1. AuCuDy₂ (Fm3̄m, cubic): PET-OMat-S (machine-learned potential) speed of sound (longitudinal, polycrystalline) 3.219 km s⁻¹, aggregate shear-wave velocity VS 1.588 km s⁻¹, Debye temperature from elastic constants 189.2 K
2. GaMg₃ (I4/mmm, tetragonal): LDA mean atomic volume 19.4 Å³/atom
3. NbW₃ (Immm, orthorhombic): r2SCAN B0 281 GPa
4. bismuth selenide (P2₁/m, monoclinic): HSE06 computed direct band gap 1.510 eV [experiment: Bi2Se3 (tetradymite, R-3m): band gap 0.27 eV (298 K)]
5. Br₆CsV (C2/m, monoclinic), in the CsVCl₆ lattice: r2SCAN lowest optical phonon frequency at Γ (imaginary shown as negative) 22.41 cm-1
6. Al5Ge3 (P1): r2SCAN (remark: doubtful: it relaxed to a cell whose proportions differ from the given one's by over 8%; without LO-TO splitting) highest-frequency Γ mode without LO–TO splitting 389 cm-1
7. AuNbZr₂ (P4/mmm, tetragonal): SCAN computed E_gap 0.00 eV
8. CoNi3Cu2 (P3m1): PBEsol net magnetization 0.53 μ_B/atom